| Compound | Symmetry | System | Method | Remark | Result |
|---|---|---|---|---|---|
| LiCoNiGe (lithium cobalt nickel germanide) | F-43m | - | DFT (r2SCAN) | - | density of states N(E) averaged over approximately EF ± 0.4 eV 0.511 states/eV per atom; maximum phonon frequency at Γ (simulation cell) 486.0 1/cm; LiCo2Ge–LiNi2Ge mixing energy (Fm-3m endmembers as reference) -1.250 meV/atom |
| LaFBr2 | P63/mmc | - | PET-MAD-S 1.6+D3(BJ) (machine-learned potential) | without LO-TO splitting | highest phonon wavenumber at q = 0 (without LO–TO splitting) 303 1/cm |
| LaBi2O4Br | P4/mmm | -1.6% uniaxial strain along [100] | PET-OMAD-S (machine-learned potential) | - | mean atomic volume 18 Å3/atom |
| Sr2OIBr | Ima2 | biaxial ε∥ = +1.5%, (100) plane | DFT (r2SCAN) | - | largest Br–ligand distance in the first coordination shell 3.239 Å |
| TiAgZnGa | Pmmm | - | MS-B86bl | - | density of states N(E) averaged over approximately EF ± 0.2 eV 0.575 states/eV per atom; ⟨vF⟩ 4.334 10⁵ m/s |
| LiNbO3-type zinc metagermanate | - | - | DFT (r2SCAN) | - | mean atomic volume 10 Å3/atom |
| Hf2CS | R-3m | - | DFT (r2SCAN) | - | ρ 11.06 g/cm^3; mean nearest-neighbour distance 2.386 Å; cell parameter a 3.406 Å; lattice parameter c 17.98 Å; min. NN distance for Hf 2.286 Å |
| Pb4S3Se3Te2 | P3m1 | - | rVV10 | - | mean atomic volume 29 Å3/atom |
| CoSb2-type iridium pernitride | - | biaxial ε∥ = +1.2%, (010) plane | r2SCAN+D3(BJ)-ATM | - | strain energy Es 7.441 meV/atom; mean biaxial stress (tension positive) 10.61 GPa |
| V2AlC MAX phase | P63/mmc | +3% uniaxial strain along [1-100] | SCAN+rVV10 | - | density of states N(E) averaged over approximately EF ± 0.2 eV 0.555 states/eV per atom; strain energy Es 9.119 meV/atom; uniaxial stress (tension positive) 8.431 GPa |
| CsNaSeF6 | P312 | - | DFT-PBEsol | - | bulk modulus B 20 GPa |
| ordered CaAl3.5Ga0.5O7 | P1 | - | r2SCAN+D3(BJ)-ATM | doubtful | hole effective mass (harmonic mean over directions) 1.752 m₀ |
| ordered InP0.8Sb0.2 | Imm2 | under biaxial strain of -3.6% in the (100) plane, other dimensions fixed | DFT (r2SCAN) | without LO-TO splitting | highest phonon wavenumber at q = 0 (without LO–TO splitting) 365 1/cm |
| EuVNiAs2 | I-4m2 | - | MACE-MPA-0 (machine-learned potential) | doubtful: it relaxed to a cell whose proportions differ from the given one's by over 8% | elastic stiffness c44 18.30 GPa; Poisson's ratio from the Hill-averaged bulk and shear moduli 0.352; vL (polycrystal) 3.599 km s⁻¹; transverse elastic wave velocity in the polycrystal 1.720 km s⁻¹; θD from the mean sound velocity 216.2 K |
| WMo2 | Cmme | - | hybrid DFT (HSE06) | doubtful: it includes the strain energy of another functional's geometry | ΔEf 0.0 eV atom⁻¹ |
| delafossite YCuO2 | R-3m | - | DFT (r2SCAN) | - | isotropic average of the lattice thermal conductivity tensor at 300 K 21.46 W/m-K; κL (⊥ c, 300 K) 19.89 W/m-K; κph ∥ c at 300 K 24.60 W/m-K; directionally averaged lattice thermal conductivity at 300 K without isotope scattering 21.84 W/m-K |